1. CuInZrSeS2 in Cmcm: r2SCAN atomic volume 22 Å³ per atom